{"compound": "In4AlAs5", "space_group": "R3m", "method": "PET-OMAD-S+D3(BJ) (machine-learned potential)", "elastic constant C44 [GPa]": 23.19}
{"compound": "Bi3TeSe2", "space_group": "P3m1", "method": "GFN1-xTB (tight binding)", "elastic constant C44 [GPa]": 23.92, "Poisson's ratio (Hill)": 0.373}
{"compound": "Zn₄CdMgO₆", "space_group": "#156", "method": "SevenNet-l3i5 (machine-learned potential)", "elastic constant C44 [GPa]": 29.39, "Poisson's ratio (Hill)": 0.369}
{"compound": "ordered Cd₀.₅Hg₀.₅S₀.₅Te₀.₅", "space_group": "#156", "method": "Stillinger-Weber (force field)", "elastic constant C44 [GPa]": 19.69, "Poisson's ratio (Hill)": 0.322, "polycrystalline P-wave velocity [km s⁻¹]": 3.415, "S-wave velocity of the polycrystalline material [km s⁻¹]": 1.751, "Debye temperature from elastic constants [K]": 189.8}